First-principles data

CuInSeS (I2_12_12_1) by r2SCAN meta-GGA => electron effective mass along b 0.062 m₀, c-axis electron effective mass 0.065 m₀, electron effective mass along a 0.067 m₀
NiMo2Re2S8 (Imm2) by r2SCAN meta-GGA => c-axis electron effective mass 1.5 m₀, electron effective mass along b 2.7 m₀, electron effective mass along a 2.8 m₀
Rb4AuH3 (Pmmm) by r²SCAN+rVV10 => electron effective mass along a 0.23 m₀, electron effective mass along b 0.65 m₀, c-axis electron effective mass 0.86 m₀
CsScP2Se2S5 (C2) by r²SCAN+rVV10 => me* (⊥ bc) 0.42 m₀, electron effective mass along b 0.57 m₀, c-axis electron effective mass 5.2 m₀
BaTlBi (P3m1) by r²SCAN+rVV10 => mn* parallel to the (001) plane 0.19 m₀, c-axis electron effective mass 0.57 m₀
CsBa2Ti2F11 (I-4m2) by r²SCAN+U => mn* parallel to the (001) plane 29 m₀
Ba2ScV3O11 (P2_1/c) by r2SCAN meta-GGA => electron effective mass along b 3.8 m₀, effective electron mass at 2° to the c direction 9.2 m₀, electron effective mass at 2° from the normal to the bc plane 19 m₀
Rb4FeS4 (P4_2/nmc) by r²SCAN+rVV10 => mn* parallel to the (001) plane 3.8 m₀, c-axis electron effective mass 3.0 m₀